First-principles data

formula  case  method  mean C–Zn distance (defect C to 4 Zn neighbours) [Å]  total spin moment m_spin [μB]
zinc oxide (ZnO)  substitutional C on the O site, charge -1, Cs symmetry  r²SCAN  1.949  1